r2SCAN+SOC predicts that a (110) slab of MoIr₂Al (P4/mmm) (8.0 Å film) has a specific surface energy of 2.94 J/m^2.
r2SCAN gives the (11-20) surface of Y3PdAg2 (P-3m1) (7.5 Å film) a specific surface energy of 1.08 J/m^2.
HSE06 predicts that the (10-10) surface of YGa3Al2 (P-3m1) (15.7 Å film) has a density of states within about 0.2 eV of the Fermi energy of 0.271 states/eV per atom.
HSE06 predicts that the V_Sc⁰ defect (8-fold site) in Sc₄BiSe₂ (P2₁/m) (28-atom cell, from the pure elements) (remark: doubtful: it includes the strain energy of another functional's geometry) has an E_f of 1.44 eV.